Calculations on Zr-Al-Si-O glass (cation ratio Zr:Al:Si = 75:13:12) with r2SCAN+rVV10 (remark: a learned potential made the glass) yield a Cahill–Pohl κ_min at 300 K of 1.1 W m-1 K-1, a high-T Cahill-Watson-Pohl minimum thermal conductivity of 1.3 W m-1 K-1, a longitudinal elastic wave speed of 6.20 km/s and a shear-wave velocity V_S of 3.24 km/s.